First-principles data

r2SCAN+rVV10 predicts that a surface O atom (bonded to H and Si, and to Al of the adsorbate; donating an H bond to O; level with the adsorbate-free surface's top heavy atom) beside intact adsorbed Al(iPr)3 on (101) face of alpha-cristobalite SiO<sub>2</sub> carrying 4.9 hydroxyls per square nanometre as single silanols (coverage 0.61 per nm²) has a bond distance R(O–H) of 0.97 Å, a bond distance R(O–Si) of 1.67 Å, an oxygen–aluminum bond distance to the adsorbate of 2.00 Å and a H-to-acceptor separation in the H bond donated to oxygen of 2.22 Å.

HSE gives the sulfur–tungsten complex (S<sub>O</sub>–W<sub>Hf</sub>) in monoclinic hafnium oxide (space group #14) (charge -1, spin 3/2, on the O site with 3 Hf at a mean 2.08 Å, about C1 symmetry, nucleus: O with 2 Hf at 1.99 to 2.11 Å and 1 W at 2.02 Å, 2.02 Å from the atom with the most spin) an oxygen-17 hyperfine interaction tensor eigenvalue closest to zero of -1.15 MHz, a ¹⁷O principal hyperfine coupling constant (middle by magnitude) of -2.37 MHz, a largest-magnitude principal value of the ¹⁷O hyperfine tensor of 4.45 MHz and a core-polarization contribution to the ¹⁷O isotropic hyperfine coupling constant of 1.77 MHz.